Simulation summary

Crystal, Case, Functional, Remark, Result
"amorphous multicomponent oxide with In, Ga and Zn cations in a mole ratio of 1:3:6", "O atom (bonded to 1 Ga and 3 Zn; 3.58 Å from the defect) at interstitial H (charge +1; as a hydroxyl; nearest metals Zn at 2.5 Å, Ga at 2.7 Å, In at 2.8 Å, Zn at 3.0 Å and Zn at 3.1 Å)", HSE06 on r²SCAN geometries, "such values missed their lab check; a learned potential made the glass; the sign means little, as η is near 1", quadrupole coupling C_Q of ¹⁷O -2.93 MHz
"Si₂Ge≡Si• centre near the HfO2/SiO2/Si0.75Ge0.25(001) interface, Si0.75Ge0.25 pseudomorphically strained to Si", "0.4 Å into the Si0.75Ge0.25 from interface 1, the upper (001) face of Si0.75Ge0.25 against SiO2, total charge 0, reaction: Si-H + H′2 → Si-H′ + HH′", HSE06, one path at one site in one model; this method missed its lab check, energy of the initial state relative to the neutral passivated site alone and H2 in the gas -0.20 eV; energy of the final state relative to the neutral passivated site alone and H2 in the gas 0.15 eV
HF-mediated Al–P bond scission in the AlP model cluster AlCl2(H2O)-PH2 in water, "3 additional explicit water molecules, 1 M etchant, pathway in which the metal first binds the incoming group", LC-ωPBE-D3(BJ)/SMD//B3LYP-D4, this method missed its lab check; includes the metal's uptake of water; the metal may hold too few waters, "Gibbs energy of the reactant complex relative to the separated reactants (25 °C) 0.7 kJ/mol; Gibbs energy of the first transition state relative to the separated reactants (3 H transfers, 25 °C) 0.1 kJ/mol; Gibbs energy of the first intermediate relative to the separated reactants (with the bond whole and no new group other than water on the metal, 25 °C) -77.6 kJ/mol; Gibbs energy of the second transition state relative to the separated reactants (Al-F forms and H transfer, 25 °C) -19.9 kJ/mol; Gibbs energy of the second intermediate relative to the separated reactants (with the bond whole and a new group other than water on the metal, 25 °C) -97.5 kJ/mol; Gibbs energy of the product complex relative to the separated reactants (25 °C) -114.0 kJ/mol"
HfO2/SiO2/strained-Si0.5Ge0.5(001) stack (Si in-plane lattice parameter), O atom (bonded to 4 Hf at 2.09 to 2.49 Å; 4.8 Å into the amorphous HfO2 from the SiO2/HfO2 interface nearest the channel's lower face) in a stack, HSE06 ΔSCF, atoms' shifts narrowly missed their lab check; one small model of the interface; the alloy is an ordered stand-in; a final state kept from drawing electrons into an empty level; includes this model's interface dipole, core-level O 1s binding-energy shift (relative to the mean line inside the amorphous SiO2 on the channel's upper face) -0.80 eV
"indium gallium oxide (amorphous, 1 In per 2 Ga)", "O atom (bonded to 1 In and 2 Ga; 3.99 Å from the defect) at an O vacancy (charge +2; the missing O was bonded to 3 Ga; nearest metals Ga at 1.9 Å, Ga at 2.1 Å, Ga at 2.4 Å, Ga at 3.1 Å and In at 3.3 Å)", r2SCAN, "not checked against measurements; a learned potential made the glass; without the cell's charged background, about 0.2 eV higher per unit of positive charge; with the core hole its sign may differ", initial-state O 1s binding-energy shift (relative to its element's mean in the defect-free film) 0.13 eV; initial-state O 1s binding-energy shift (relative to the same atom without the defect) -0.04 eV
clean (110) surface of molybdenum, "N atom (bonded to C and Ta, and to Mo of the surface) of intact adsorbed Ta(NtBu)(NEt2)3, areal coverage of 0.65 per square nanometer", r²SCAN ΔSCF on r²SCAN+rVV10 geometries, not checked against measurements, "core-level N 1s binding-energy shift (relative to N bonded to C and Ta in gaseous Ta(NtBu)(NEt2)3, after adding the adsorbate-free surface's work function) -0.06 eV; initial-state part of the N 1s shift (relative to N bonded to C and Ta in gaseous Ta(NtBu)(NEt2)3, after adding the adsorbate-free surface's work function) 2.29 eV; final-state (screening) part of the N 1s shift (relative to N bonded to C and Ta in gaseous Ta(NtBu)(NEt2)3, after adding the adsorbate-free surface's work function) -2.35 eV"
bare TiN(100) surface, "C atom (bonded to 3 H and C) of intact adsorbed Si(nPr)(OMe)3, areal coverage of 0.56 per square nanometer", r²SCAN on r²SCAN+rVV10 geometries, the hole is probably overscreened in this small cell, "Bader charge of C (with the core hole, counting its charge) -1.15 e; adsorbate's gain of Bader electrons with the core hole (which overstates the charge transfer) 0.61"
"O monovacancy near the interface of HfO2-capped, Ga-terminated GaAs(001)", "1.1 Å into the amorphous HfO2 from interface 2, the lower cation-terminated (001) face of GaAs against HfO2, at a site bonded to 1 Ga + 2 Hf", HSE06, one site in one model, "net spin moment (charge state +1) 1 μB; shortest distance across the vacancy, Ga-Hf (charge state +1) 3.58 Å; largest Hirshfeld spin of one atom, on Ga (charge state +1) 0.35 μB"